DFT results

Formula & System & Theory & Electric dipole moment [D] & E_HOMO [eV] & Computed E_gap (HOMO-LUMO) [eV] & Zero-point vibrational correction [kJ/mol] & Standard-state entropy at 298 K [J/(mol K)] & Harmonic wavenumber of the strongest infrared band [cm^-1] \\
\hline
gaseous Cu(dmae)2 & dmae: 2-dimethylaminoethoxo & PBE0-D3(BJ) & 0.02 & -5.53 & 4.60 & 762.3 & 513 & 3008 \\